| Formula | System | Theory | Remark | Binding energy offset of the nickel 2p3/2 photoemission peak from the substrate's own peak [eV] |
|---|---|---|---|---|
| bare, unpassivated NiSi(010) (space group No. 62, Pnma setting, b shortest) | surface Ni atom (bonded to 4 Si, and to Sn of the adsorbate; 0.1 Å above the adsorbate-free surface's top heavy atom) beside reacted Sn(NMe2)4 (split into C6H18N3Sn (on Ni and Si) and C2H6N (on Si)), coverage 0.44 per nm² | RPBE ΔSCF on r²SCAN+rVV10 geometries | its lab check passed, but had no case like this; the thin slab distorts; the surface is metastable, as it has a lower form; other products may be lower | -0.51 |